DFT results

formula & case & theory & remark & Bader charge of W (with the core hole, counting its charge) [e] & adsorbate's gain of Bader electrons with the core hole (which overstates the charge transfer) \\
\hline
a-SiO$_{2}$ (4.1 OH/nm²) & W atom (in a molecule with no bond to the surface; bonded to 6 Cl) of intact adsorbed WCl6, at a coverage of 0.69/nm² & r²SCAN on r²SCAN+rVV10 geometries & one small patch, and a learned potential made the glass; the surface is metastable, as it has a lower form; less sure, as electrons probably drifted into a level that the hole pulls down & 2.10 & 0.21 \\